Calculated properties

PBE0-D3(BJ)//ωB97X-D3(BJ) run on pre-reaction complex of the gas-phase protolysis W(OH)₃Cl₃ + H₂O → W(OH)₄Cl₂ + HCl, singlet spin state (remark: not checked against measurements) finished: enthalpy at 298 K relative to the separated reactants = -54.4 kJ/mol
ωB97M-V//ωB97X-D3(BJ) run on the reactant complex of the gas-phase reaction Ru(C2H5)Cp(CO)2 + Si(OH)(OSiH3)3 → Ru(C2H5)(OH)(CO)2 + Si(OSiH3)3(cyclo[CHCHCHCHCH]), singlet; second reactant: a molecular model of a lone silanol; surface modeled: silica (remark: not checked against measurements) finished: enthalpy at 298 K relative to the separated reactants = -34.5 kJ/mol
PBE0-D3(BJ)//ωB97X-D3(BJ) run on reactant complex of the gas-phase ligand exchange PtH(CH3)2Cp + BH3 → PtH2(CH3)Cp + BH2CH3, singlet spin state (remark: not checked against measurements) finished: enthalpy at 298 K relative to the separated reactants = -53.7 kJ/mol
ωB97M-V//ωB97X-D3(BJ) run on pre-reactive complex for gas-phase ligand exchange between Nb(CH₃)₃F₂ and Al(CH₃)₃ to form Nb(CH₃)₄F and Al(CH₃)₂F, singlet spin state (remark: not checked against measurements) finished: enthalpy at 298 K relative to the separated reactants = -60.5 kJ/mol
r²SCAN-D4//ωB97X-D3(BJ) run on product complex of the gas-phase protolysis ScCp2Cl + HI → ScCp2I + HCl, singlet spin state (remark: not checked against measurements) finished: enthalpy at 298 K relative to the separated reactants = -40.8 kJ/mol
r²SCAN-D4//ωB97X-D3(BJ) run on product complex (PC) for the ligand exchange Nb(CH₃O)₅(g) + AlCl₃(g) → Nb(CH₃O)₄Cl(g) + Al(CH₃O)Cl₂(g), singlet spin state (remark: not checked against measurements) finished: enthalpy at 298 K relative to the separated reactants = -242.9 kJ/mol
PBE0-D3(BJ)//ωB97X-D3(BJ) run on the product complex of the gas-phase protolysis AlHCl2 + H2 → AlH2Cl + HCl, singlet (remark: not checked against measurements) finished: enthalpy at 298 K relative to the separated reactants = 112.0 kJ/mol
ωB97M-V//ωB97X-D3(BJ) run on intermediate complex in the ligand exchange Hf(CH₃O)₄ + SiH₂Cl₂ → Hf(CH₃O)₃Cl + SiH₂ClOCH₃ in the gas phase, singlet state, after bond formation but before bond cleavage (remark: not checked against measurements) finished: enthalpy at 298 K relative to the separated reactants = -38.0 kJ/mol
r²SCAN-D4//ωB97X-D3(BJ) run on reactant complex of the gas-phase silylation Ni(tmeda)Cl2 + SiH2Cl2 → Ni(SiHCl2)(tmeda)Cl + HCl, triplet; tmeda: tetramethylethylenediamine (remark: not checked against measurements) finished: enthalpy at 298 K relative to the separated reactants = -19.8 kJ/mol
r²SCAN-D4//ωB97X-D3(BJ) run on intermediate complex in the ligand exchange HfH(CH₃O)₃ + BH₃ → HfH₂(CH₃O)₂ + BH₂OCH₃ in the gas phase, singlet state, after bond formation but before bond cleavage (remark: not checked against measurements) finished: enthalpy at 298 K relative to the separated reactants = -130.8 kJ/mol
PW6B95-D3(BJ)//ωB97X-D3(BJ) run on reactant complex of the gas-phase oxidative addition NbHCp2 + HCl → NbH2Cp2Cl, spin triplet (remark: not checked against measurements) finished: enthalpy at 298 K relative to the separated reactants = -30.9 kJ/mol
r²SCAN-D4//ωB97X-D3(BJ) run on product complex of the gas-phase ligand exchange Ti(CH3)Cl3 + Al(N(CH3)2)3 → Ti(N(CH3)2)Cl3 + Al(N(CH3)2)2(CH3), singlet spin state (remark: not checked against measurements) finished: enthalpy at 298 K relative to the separated reactants = -183.6 kJ/mol
PW6B95-D3(BJ)//ωB97X-D3(BJ) run on reactant complex of the gas-phase abstraction Ni(tmeda)Cl2 + Cl → Ni(CH3N(CH3)CH2CHN(CH3)CH3)Cl2 + HCl, doublet; tmeda: tetramethylethylenediamine (remark: not checked against measurements; spin-contaminated) finished: enthalpy at 298 K relative to the separated reactants = -96.2 kJ/mol
r²SCAN-D4//ωB97X-D3(BJ) run on the reactant complex of the gas-phase abstraction Ru(cod)(CO)3 + CH3 → Ru(cyclo[CH2CH2CHCHCH2CHCHCH])(CO)3 + CH4, doublet; cod: 1,5-cyclooctadiene (remark: not checked against measurements) finished: enthalpy at 298 K relative to the separated reactants = -3.9 kJ/mol
r²SCAN-D4//ωB97X-D3(BJ) run on reactant complex of the gas-phase abstraction Co(tmeda)Cl2 + Cl → Co(CH3N(CH2)CH2CH2N(CH3)CH3)Cl2 + HCl, triplet; tmeda: tetramethylethylenediamine (remark: not checked against measurements) finished: enthalpy at 298 K relative to the separated reactants = -163.6 kJ/mol
r²SCAN-D4//ωB97X-D3(BJ) run on complex of Ta(N(CH₃)₂)5 with CH₃ formed ahead of the gas-phase abstraction Ta(N(CH₃)₂)5 + CH₃ → Ta(CH₃NCH₂)(N(CH₃)₂)4 + CH₄, doublet spin state (remark: not checked against measurements) finished: enthalpy at 298 K relative to the separated reactants = -5.2 kJ/mol